DFT results

Within HSE06+D3(BJ), a bromine-for-tellurium substitution (site 2 of 2) in Pt₃Se₄Te₂ (space group R3) (substituted fraction x = 1/8) is found to have a density of states within about 0.4 eV of the Fermi level of 0.237 states/eV per atom. V4ZnAlC2 (space group Amm2) was studied in DFT-HSE06, where its density of states within about 0.4 eV of the Fermi level equals 0.441 states/eV per atom.